We ran PBE+D3(BJ) on CuPt-ordered As2GaIn (R3m) and found that its lowest Γ-point phonon frequency excluding acoustic modes (imaginary reported as negative) is 45.71 1/cm. We ran SevenNet-l3i5 (machine-learned potential) on W3NbGe2Si6 (C2/m) and found that its lowest Γ-point phonon frequency excluding acoustic modes (imaginary reported as negative) is 78.43 1/cm. We ran MACE-MPA-0 (machine-learned potential) on trigonal Ni2OS (P3m1) and found that its lowest Γ-point phonon frequency excluding acoustic modes (imaginary reported as negative) is 60.45 1/cm. We ran PBE+D3(BJ) on cubic Ga4N3P (P-43m) and found that its lowest Γ-point phonon frequency excluding acoustic modes (imaginary reported as negative) is 160.8 1/cm. When InScAl4N6 (Cm) is calculated with MACE-MPA-0 (machine-learned potential), the lowest Γ-point phonon frequency excluding acoustic modes (imaginary reported as negative) is 109.0 1/cm. We ran PBE+D3 on a sheet of GaInSe2 and found that its lowest Γ-point phonon frequency excluding acoustic modes (imaginary reported as negative) is 44.73 1/cm. When rhombohedral KNbO3 (R3m) is calculated with revPBE, the lowest Γ-point phonon frequency excluding acoustic modes (imaginary reported as negative) is 170.5 1/cm. We ran GGA-PBEsol on monoclinic AlN4Sc2Y (P2/m) and found that its lowest Γ-point phonon frequency excluding acoustic modes (imaginary reported as negative) is -88.77 1/cm. When rhombohedral Al2NP (R3m) is calculated with CHGNet 0.3.0 (machine-learned potential) (remark: doubtful: it relaxed to a cell whose proportions differ from the given one's by over 8%), the lowest Γ-point phonon frequency excluding acoustic modes (imaginary reported as negative) is 123.4 1/cm. When SrSeS (Cc) (on the lattice of BaSeS) is calculated with DFT-LDA, the lowest Γ-point phonon frequency excluding acoustic modes (imaginary reported as negative) is 51.86 1/cm. We ran PBE+D3 on rhombohedral BiSbTe3 (R3m) and found that its lowest Γ-point phonon frequency excluding acoustic modes (imaginary reported as negative) is 45.98 1/cm. When TiTaC2 (P4/mmm) is calculated with GGA-PBEsol, the lowest Γ-point phonon frequency excluding acoustic modes (imaginary reported as negative) is 241.0 1/cm. When tetragonal Si2Sn (I-4m2) (+1.6% equibiaxial strain in (110)) is calculated with PET-MAD-S 1.6 (machine-learned potential), the lowest Γ-point phonon frequency excluding acoustic modes (imaginary reported as negative) is 72.48 1/cm. When monoclinic Bi2Ge2Te5 (Cm) is calculated with PET-MAD-S 1.6 (machine-learned potential), the lowest Γ-point phonon frequency excluding acoustic modes (imaginary reported as negative) is -85.89 1/cm. When trigonal CCdSSi (P3m1) is calculated with MACE-MPA-0 (machine-learned potential), the lowest Γ-point phonon frequency excluding acoustic modes (imaginary reported as negative) is 67.65 1/cm. We ran PET-MAD-S 1.6 (machine-learned potential) on HfZrN2 (P-6m2) (-1.2% biaxial strain in the (0001) plane) and found that its lowest Γ-point phonon frequency excluding acoustic modes (imaginary reported as negative) is 160.1 1/cm.